Simulation summary

formula, space group, method, remark, E_form [eV/atom]
Cu4InGaAl2S8, "Amm2, orthorhombic", PET-OMat-S+D3(BJ) (machine-learned potential), -, -0.7
CaAlBr6, Fm-3m, r2SCAN-L, -, -1.3
ordered InP0.75As0.25, "R3m, rhombohedral", DFT (LDA), -, -0.2
IrTl2BiO8, "Cmmm, orthorhombic", SCAN+rVV10, -, -0.8
RbMgNaTe2, "I-4m2, tetragonal", TM, -, -1.0
Mo3S2Se4, "P3m1, trigonal", rev-vdW-DF2, -, -0.8
Fe4CoPd3, "P4/mmm, tetragonal", PET-OMat-S (machine-learned potential), -, 0.0
Ba3FeTa2O9, P-3m1, r2SCAN+rVV10, -, -3.1
ScGaAl2N4, "Cm, monoclinic", RPA@r2SCAN, -, -1.3
Mn2FeMoO6, "R3, rhombohedral", DFT (r2SCAN), "doubtful: the run may have ended in a false, metastable or unconverged electronic or spin state", -1.9
VPSe, "Immm, orthorhombic", DFT-PBEsol, -, -0.7
TaWB, P4/mbm, MACE-MPA-0 (machine-learned potential), -, -0.4
PbZnTe2, "R3m, rhombohedral", PET-OMat-S+D3(BJ) (machine-learned potential), -, -0.2
Ba4CuAgSi6, Fmm2, hybrid DFT (HSE06), -, -0.5
Li2BeSiTe4, "P1, triclinic", SG4, doubtful: it includes the strain energy of another functional's geometry, -0.3
K2CAs2, "I4/mmm, tetragonal", DFT-PBEsol, -, 0.2